Computed values

compound; symmetry; method; remark; density of states within about 0.4 eV of the Fermi level [states/eV per atom]
tetragonal RhSn₄; No. 142; r²SCAN; doubtful; 0.352